Task: estimate the r²SCAN+rVV10 result for C17H11BrN2 (P-1).
Answer: nearest neighbours (C–H) 1.07 Å, nearest neighbours (C–N) 1.32 Å, nearest neighbours (C–C) 1.37 Å and nearest neighbours (C–Br) 1.90 Å

Task: estimate the r²SCAN+U result for infinite-layer NiNdO2.
Answer: largest spin moment within a sphere without 4f moments 1.11 μB

Task: estimate the r²SCAN+rVV10 result for Tl4RbCl5 (Immm).
Answer: field gradient Vzz (Rb) 0.92 ×10²¹ V/m², field gradient's asymmetry (Rb) 0.92, quadrupole coupling size (Rb) 2.97 MHz and highest NQR line (Rb) 1.68 MHz

Task: estimate the r2SCAN meta-GGA result for Al4Cu4Ca3 (I-43m).
Answer: colour CIELAB (L*) 83, colour CIELAB (a*) -1, colour CIELAB (b*) 3 and colour CIELAB (C*) 3

Q: What does r²SCAN+rVV10 give for AgBSe2 (Cm)?
A: The electron mass (at 29° from [101]) is 0.14 m_e, the electron mass (at 12° from [10−1]) is 0.27 m_e and the electron mass (along b) is 2.4 m_e.

Q: What does r2SCAN meta-GGA give for CeSi5 (Immm)?
A: The interband ε2 (3 eV) is 22 and the interband ε2 (5 eV) is 11.

Task: estimate the r²SCAN+rVV10 result for VAuRb2Se4 (Fddd).
Answer: mean Bader basin volume (Rb) 28.0 Å³, mean Bader basin volume (Au) 26.0 Å³, mean Bader basin volume (V) 10.5 Å³ and mean Bader basin volume (Se) 36.2 Å³

Task: estimate the r²SCAN+rVV10 result for C2H3N5O2 (P2_12_12_1).
Answer: mean Bader basin volume (C) 7.9 Å³, mean Bader basin volume (H) 3.5 Å³, mean Bader basin volume (O) 15.2 Å³ and mean Bader basin volume (N) 10.8 Å³